crystal  space group  system  method  energy relative to the unstrained cell [meV/atom]  uniaxial stress, positive in tension [GPa]
SrZn2Sb2 (strontium zinc antimonide)  P-3m1  +1.2% [1-100] uniaxial strain  PET-MAD-S 1.6 (machine-learned potential)  0.879  0.875